First-principles data

We ran optB86b-vdW on r²SCAN geometries on vacancy-mediated Cd diffusion in cubic Mo3Al intermetallic [Pm-3n, No. 223] (Mo sublattice, paired with V_Mo, rich limits at the elemental references or the onset of spontaneous vacancy formation, other compounds not considered) (remark: the same calculation in r2SCAN missed its lab check; an upper bound; diffusion in real samples may be far faster) and found that its activation energy of diffusion with equilibrium vacancies, Mo-rich is 5.48 eV and its activation energy of diffusion with equilibrium vacancies, Al-rich is 5.17 eV. We ran r2SCAN meta-GGA on Ca migration by the vacancy mechanism in CuAl2 [I4/mcm] (on Al's site, paired with a vacancy of Al, rich limits set by the pure elements or spontaneous vacancies, ignoring other compounds) (remark: this method missed its lab check; an upper bound; diffusion in real samples may be far faster) and found that its activation energy of diffusion with equilibrium vacancies, Cu-rich is 1.68 eV and its activation energy of diffusion with equilibrium vacancies, Al-rich is 1.92 eV. We ran PBEsol on r²SCAN geometries on vacancy-mediated Os diffusion in cubic zirconium carbide [Fm-3m, No. 225] (Zr sublattice, paired with V_Zr, rich limits at the elemental references or the onset of spontaneous vacancy formation, other compounds not considered) (remark: the same calculation in r2SCAN missed its lab check; a lower path may be missing; diffusion in real samples may be far faster) and found that its activation energy of diffusion with equilibrium vacancies, Zr-rich is 10.63 eV and its activation energy of diffusion with equilibrium vacancies, C-rich is 9.67 eV. When vacancy-mediated Li diffusion in hexagonal titanium aluminum carbide Ti2AlC [P63/mmc, No. 194] (occupying the Al lattice site, associated with a missing Al atom) is calculated with optB86b-vdW on r²SCAN geometries (remark: the same calculation in r2SCAN missed its lab check; a structure wasn't relaxed in its final electronic state; diffusion in real samples may be far faster), the equilibrium-vacancy diffusion activation energy with μ_Al set to bulk Al is 3.75 eV. When Ni migration by the vacancy mechanism in OsAl [Pm-3m] (on Al's site, paired with a vacancy of Al, rich limits set by the pure elements or spontaneous vacancies, ignoring other compounds) is calculated with optB86b-vdW on r²SCAN geometries (remark: the same calculation in r2SCAN missed its lab check; an upper bound; diffusion in real samples may be far faster), the activation energy of diffusion with equilibrium vacancies, Os-rich is 5.70 eV and the activation energy of diffusion with equilibrium vacancies, Al-rich is 6.44 eV. We ran RPBE on r²SCAN geometries on Rh migration by the vacancy mechanism in NiSi2 [Fm-3m] (on Si's site, paired with a vacancy of Si, rich limits set by the pure elements or spontaneous vacancies, ignoring other compounds) (remark: the same calculation in r2SCAN missed its lab check; a lower, disordered structure isn't counted; may not be converged with the cell's size; an upper bound; diffusion in real samples may be far faster) and found that its activation energy of diffusion with equilibrium vacancies, Ni-rich is 1.64 eV and its activation energy of diffusion with equilibrium vacancies, Si-rich is 2.11 eV. We ran optB86b-vdW on r²SCAN geometries on vacancy-mediated Sc diffusion in cubic nickel monoaluminide [Pm-3m, No. 221] (Al sublattice, paired with V_Al, rich limits at the elemental references or the onset of spontaneous vacancy formation, other compounds not considered) (remark: the same calculation in r2SCAN missed its lab check; an upper bound; diffusion in real samples may be far faster) and found that its activation energy of diffusion with equilibrium vacancies, Ni-rich is 2.44 eV and its activation energy of diffusion with equilibrium vacancies, Al-rich is 3.51 eV. We ran RPBE on r²SCAN geometries on vacancy-mediated vanadium diffusion in cubic ruthenium aluminide [Pm-3m, No. 221] (initial V substitution on the Ru sublattice with an Ru vacancy, most stable pair places V on an Al site, chemical-potential bounds set by the pure elements or zero vacancy formation energy, no other compounds considered) (remark: the same calculation in r2SCAN missed its lab check; an upper bound; diffusion in real samples may be far faster) and found that its activation energy of diffusion with equilibrium vacancies, Ru-rich is 3.13 eV and its activation energy of diffusion with equilibrium vacancies, Al-rich is 1.86 eV. We ran optB86b-vdW on r²SCAN geometries on Pd migration by the vacancy mechanism in RhSi [Pnma] (on Si's site, paired with a vacancy of Si, axes b < a < c, rich limits set by the pure elements or spontaneous vacancies, ignoring other compounds) (remark: the same calculation in r2SCAN missed its lab check; diffusion in real samples may be far faster) and found that its activation energy of diffusion with equilibrium vacancies, Rh-rich is 1.72 eV and its activation energy of diffusion with equilibrium vacancies, Si-rich is 3.28 eV. We ran PBEsol on r²SCAN geometries on vacancy-mediated Zr diffusion in cubic platinum dialuminide [Fm-3m, No. 225] (Al sublattice, paired with V_Al, rich limits at the elemental references or the onset of spontaneous vacancy formation, other compounds not considered) (remark: the same calculation in r2SCAN missed its lab check; diffusion in real samples may be far faster) and found that its activation energy of diffusion with equilibrium vacancies, Pt-rich is 1.96 eV and its activation energy of diffusion with equilibrium vacancies, Al-rich is 3.26 eV. We ran optB86b-vdW on r²SCAN geometries on Rh migration by the vacancy mechanism in WC [P-6m2] (on W's site, paired with a vacancy of W, rich limits set by the pure elements or spontaneous vacancies, ignoring other compounds) (remark: the same calculation in r2SCAN missed its lab check; diffusion in real samples may be far faster) and found that its activation energy of diffusion with equilibrium vacancies, W-rich is 9.87 eV and its activation energy of diffusion with equilibrium vacancies, C-rich is 9.38 eV. When Ir migration by the vacancy mechanism in RuTi [Pm-3m] (on Ru's site, paired with a vacancy of Ru, rich limits set by the pure elements or spontaneous vacancies, ignoring other compounds) is calculated with optB86b-vdW on r²SCAN geometries (remark: the same calculation in r2SCAN missed its lab check; an upper bound; diffusion in real samples may be far faster), the activation energy of diffusion with equilibrium vacancies, Ru-rich is 6.98 eV and the activation energy of diffusion with equilibrium vacancies, Ti-rich is 5.45 eV. When Be migration by the vacancy mechanism in VN [P-6m2] (on N's site, paired with a vacancy of N, rich limits set by the pure elements or spontaneous vacancies, ignoring other compounds) is calculated with optB86b-vdW on r²SCAN geometries (remark: the same calculation in r2SCAN missed its lab check; a structure wasn't relaxed in its final electronic state; diffusion in real samples may be far faster), the activation energy of diffusion with equilibrium vacancies, V-rich is 3.16 eV and the activation energy of diffusion with equilibrium vacancies, N-rich is 5.89 eV. We ran PBEsol on r²SCAN geometries on vacancy-mediated Sn diffusion in orthorhombic iridium monosilicide [Pnma, No. 62] (substitutional on the Si site, paired with a Si vacancy, b < a < c setting, chemical potentials limited by the elemental phases or spontaneous vacancy formation, competing compounds neglected) (remark: the same calculation in r2SCAN missed its lab check; an upper bound; diffusion in real samples may be far faster) and found that its activation energy of diffusion with equilibrium vacancies, Ir-rich is 3.38 eV and its activation energy of diffusion with equilibrium vacancies, Si-rich is 4.83 eV. We ran PBEsol on r²SCAN geometries on Li migration by the vacancy mechanism in Mo2C [Pbcn] (on Mo's site, paired with a vacancy of Mo, axes a < c < b, rich limits set by the pure elements or spontaneous vacancies, ignoring other compounds) (remark: the same calculation in r2SCAN missed its lab check; diffusion in real samples may be far faster) and found that its activation energy of diffusion with equilibrium vacancies, Mo-rich is 5.63 eV and its activation energy of diffusion with equilibrium vacancies, C-rich is 5.33 eV. We ran PBEsol on r²SCAN geometries on vacancy-mediated Zr diffusion in tetragonal niobium trialuminide [I4/mmm, No. 139] (Al sublattice, paired with V_Al, rich limits at the elemental references or the onset of spontaneous vacancy formation, other compounds not considered) (remark: the same calculation in r2SCAN missed its lab check; diffusion in real samples may be far faster) and found that its activation energy of diffusion with equilibrium vacancies, Nb-rich is 2.90 eV and its activation energy of diffusion with equilibrium vacancies, Al-rich is 3.47 eV. We ran optB86b-vdW on r²SCAN geometries on vacancy-mediated Os diffusion in orthorhombic titanium disilicide [Fddd, No. 70] (Ti-site species + V_Ti pair, cell setting a < b < c, chemical-potential range cut off by elemental precipitation or spontaneous vacancies, stability against other compounds not imposed) (remark: the same calculation in r2SCAN missed its lab check; diffusion in real samples may be far faster) and found that its activation energy of diffusion with equilibrium vacancies, Ti-rich is 7.86 eV and its activation energy of diffusion with equilibrium vacancies, Si-rich is 6.21 eV. We ran r2SCAN meta-GGA on Os migration by the vacancy mechanism in Ta2C [P-3m1] (on Ta's site, paired with a vacancy of Ta, rich limits set by the pure elements or spontaneous vacancies, ignoring other compounds) (remark: this method missed its lab check; diffusion in real samples may be far faster) and found that its activation energy of diffusion with equilibrium vacancies, Ta-rich is 8.40 eV and its activation energy of diffusion with equilibrium vacancies, C-rich is 7.30 eV. When vacancy-mediated Be diffusion in cubic titanium carbide [Fm-3m, No. 225] (Ti sublattice, paired with V_Ti, rich limits at the elemental references or the onset of spontaneous vacancy formation, other compounds not considered) is calculated with optB86b-vdW on r²SCAN geometries (remark: the same calculation in r2SCAN missed its lab check; a lower path may be missing; may be too low, as another hop didn't converge; diffusion in real samples may be far faster), the activation energy of diffusion with equilibrium vacancies, Ti-rich is 8.52 eV and the activation energy of diffusion with equilibrium vacancies, C-rich is 7.66 eV. When vacancy-mediated Ta diffusion in hexagonal hafnium diboride [P6/mmm, No. 191] (Hf sublattice, paired with V_Hf, rich limits at the elemental references or the onset of spontaneous vacancy formation, other compounds not considered) is calculated with PBEsol on r²SCAN geometries (remark: the same calculation in r2SCAN missed its lab check; may not be converged with the cell's size; diffusion in real samples may be far faster), the activation energy of diffusion with equilibrium vacancies, Hf-rich is 12.22 eV and the activation energy of diffusion with equilibrium vacancies, B-rich is 8.98 eV. We ran r2SCAN meta-GGA on Sn migration by the vacancy mechanism in Ti2AlN [P63/mmc] (on Al's site, paired with a vacancy of Al) (remark: this method missed its lab check; diffusion in real samples may be far faster) and found that its equilibrium-vacancy diffusion activation energy with μ_Al set to bulk Al is 3.76 eV. We ran PBEsol on r²SCAN geometries on vacancy-mediated Pd diffusion in orthorhombic molybdenum mononitride [Pnma, No. 62] (Mo-site substitution plus Mo vacancy, b < c < a cell convention, element-rich limits at the elemental phases or spontaneous vacancy onset, ignoring other compounds) (remark: the same calculation in r2SCAN missed its lab check; the perfect host can distort, which makes this less sure; a structure wasn't relaxed in its final electronic state; diffusion in real samples may be far faster) and found that its activation energy of diffusion with equilibrium vacancies, Mo-rich is 3.78 eV and its activation energy of diffusion with equilibrium vacancies, N-rich is 2.71 eV. When Na migration by the vacancy mechanism in Ti2CN [I41/amd] (an ordered alloy, on Ti's site, paired with a vacancy of Ti) is calculated with r2SCAN meta-GGA (remark: this method missed its lab check; diffusion in real samples may be far faster), the equilibrium-vacancy diffusion activation energy with μ_Ti set to bulk Ti is 9.84 eV. When Cd migration by the vacancy mechanism in RuSi [Pm-3m] (on Si's site, paired with a vacancy of Si, rich limits set by the pure elements or spontaneous vacancies, ignoring other compounds) is calculated with optB86b-vdW on r²SCAN geometries (remark: the same calculation in r2SCAN missed its lab check; may not be converged with the cell's size; diffusion in real samples may be far faster), the activation energy of diffusion with equilibrium vacancies, Ru-rich is 2.10 eV and the activation energy of diffusion with equilibrium vacancies, Si-rich is 2.70 eV.